DFT results

With LC-ωPBE-D3(BJ)/SMD//B3LYP-D4, we obtain for Ge–H bond rupture by H2O attack on the Ge model cluster Ge(GeH₃)₂(OH)–H in liquid water (3 further explicit waters, in pure water, direct path with no adduct) (remark: this method missed its lab check; ωB97M-V's barriers for Ge and SiGe are far above those from measured etch rates) an overall free-energy barrier ΔG‡ (25 °C, largest climb from the reactants or any earlier minimum) of 160.7 kJ/mol and a log10 k (Eyring, per bond, k in s⁻¹, 25 °C, pure water) of -15.4. With ωB97M-V/C-PCM//B3LYP-D4, we obtain for the aqueous cleavage of the Ge-Ge bond of Ge(GeH3)(OH)2-GeH3 (a cluster model of germanium) by HF with acetic acid (3 further explicit waters, etchant at 1 mol/L, its parts already together, associative path) (remark: this method missed its lab check; ωB97M-V's barriers for Ge and SiGe are far above those from measured etch rates) an overall free-energy barrier ΔG‡ (25 °C, largest climb from the reactants or any earlier minimum) of 144.8 kJ/mol and a base-10 logarithm of the per-bond Eyring rate in s⁻¹ at 25 °C and a pre-associated etchant concentration of 1 mol L⁻¹ of -12.6. With harmonic transition-state theory on r2SCAN+rVV10//rev-vdW-DF2, we obtain for SiFN(CH₃)₂* dissociation to N(CH₃)₂* + SiF* over the Ru/Si-terminated CsCl-type RuSi(110) slab (remark: the same calculation in rev-vdW-DF2 missed its lab check on barriers) a log10 kf(200 °C) in s⁻¹ of 1.9, a log10 kf(300 °C) in s⁻¹ of 3.9, a log10 kf(400 °C) in s⁻¹ of 5.3 and a log10 kb (s⁻¹ per site, unit coverages) at 300 °C of 11.1. Calculations on an In atom (bonded to 5 O; 3.95 Å from the defect) at interstitial H (charge -1; as H on metal; nearest metals In at 1.9 Å, In at 2.1 Å, In at 2.8 Å, In at 2.8 Å and Zn at 2.9 Å) in amorphous InGaZnO4 of low density (4.75 g/cm³) with HSE06 on r2SCAN geometries (remark: such values missed their lab check, which had only other elements; a learned potential made the glass; the structure isn't a minimum in HSE06; usually not the lowest form at this charge) yield a ¹¹⁵In nuclear quadrupole coupling constant (C_Q) of 225 MHz. Calculations on gaseous SiHCl2F with ωB97X-D3(BJ) yield an electric dipole moment of 1.05 D. With DD-PBE0 on HSE06 geometries, we obtain for a H interstitial (Hᵢ) in monoclinic hafnium dioxide (P2₁/c, no. 14) (charge 0, spin 1/2, about C1 symmetry, nucleus: O with 1 H at 1.80 Å and 3 Hf at 2.07 to 2.15 Å, 1.8 Å from the atom with the most spin) (remark: this charge is never the stable one) an isotropic hyperfine interaction with the oxygen-17 nucleus of -73.3 MHz, a ¹⁷O dipolar hyperfine coupling T (A∥ = a_iso + 2T) of -23.2 MHz, a ¹⁷O quadrupole coupling constant of 1.19 MHz and an integrated spin magnetization in the atom's Voronoi volume of 0.139 electrons. Calculations on the reaction cyclo[C(C)CCHCHCH]* → CHCHCHC(C)C* on Ni/Si-terminated NiSi(111) with rev-vdW-DF2 yield a C–C distance at the transition state (breaking bond) of 2.22 Å, an imaginary frequency of the transition state (magnitude, rigid slab) of 338 cm-1, a total net Bader charge of the adsorbed species in the TS geometry of -3.17 e and a zero-point energy contribution to the forward activation barrier of -0.10 eV. With r2SCAN+rVV10, we obtain for the reaction HfCp(NMe2)3 → Hf(C5H5)(NMe2)2* + NMe2* (HfCp(NMe2)3 = (cyclopentadienyl)tris(dimethylamido)hafnium) at a full inhibitor layer of ethanol (bound by EtOH → C2H5O* + ½ H2; 5.7 per nm²), less one molecule per cell, on bare ruthenium(0001) (1.57 nm² cell) (remark: not checked against measurements; a product has no bond to the surface, and might desorb; the inhibitors move aside, over an unknown barrier) a reaction energy to the adsorbed products, relative to the separated reactants of -1.05 eV. With r2SCAN+rVV10, we obtain for pseudomorphic Zr/W(100) (remark: this method missed its lab check on wetting; the slab's magnetism may be an artefact) a layer 1 addition energy per atom, relative to the equilibrium bulk metal (negative: wets) of -1.79 eV, a layer-resolved formation energy per atom, ML 2, relative to unstrained bulk metal of 0.19 eV, a layer-resolved formation energy per atom, ML 3, relative to unstrained bulk metal of 0.05 eV, a difference in surface energy between the 1 ML-covered and clean substrate, film atoms referenced to the bulk metal of -2.87 J/m2, a −E_ads per atom for the first monolayer, relative to free atoms (positive = bound) of 7.75 eV and an energy per film atom to move the first monolayer from on top of the substrate to just below its top layer of 2.39 eV. Calculations on InMe3 adsorbed on fluorinated bixbyite Y2O3(111), with 3.1 bridging F per nm² (coverage 0.52 per nm², intact) with HSE06-D3//r2SCAN+rVV10 (remark: not checked against measurements) yield an Ead (negative values indicate attraction to the surface) of -1.90 eV. With transition-state theory on r2SCAN+rVV10, we obtain for the reaction MoO2Br2 → MoO2Br2* (in which the surface's Si-N bond parts) at a full inhibitor layer of acetylacetone (enol) (bound by Hacac + NH2* → C5H7O2* + NH3; 3.4 per nm²), less one molecule per cell, on a-Si₃N₄ with 4.3 NH₂/nm² and 4.3 NH/nm² (1.16 nm² cell, gas at 10 Pa) (remark: not checked against measurements; an unconfirmed saddle; its edge-sharing tetrahedra may be unusually reactive; one patch of a glass that a learned potential made; the slab has a lower form; with estimated vibrations) a log10(r_net / s⁻¹) per site at 250 °C, competing reactions neglected of -10.7, a log10(r_net / s⁻¹) per site at 400 °C, competing reactions neglected of -8.4 and a log10(r_net / s⁻¹) per site at 550 °C, competing reactions neglected of -7.1. Calculations on cubic strontium titanium oxide (SrTiO₃) (Pm3̄m, no. 221) (cubic perovskite structure, in tension along [110], other stresses relaxed) with r2SCAN meta-GGA (remark: in r2SCAN the structure is unstable, or nearly so, even before it's strained; run without spin, though a magnetic state lies lower at the highest stress) yield a relative change in volume ΔV/V0 under 15% tensile strain of 9.6 %, a relative change in volume ΔV/V0 under 17.5% tensile strain of 11.5 %, a relative change in volume ΔV/V0 under 20% tensile strain of 13.5 %, a relative change in volume ΔV/V0 under 22.5% tensile strain of 15.6 %, a relative change in volume ΔV/V0 under 25% tensile strain of 17.8 % and a relative change in volume ΔV/V0 under 27.5% tensile strain of 20.1 %.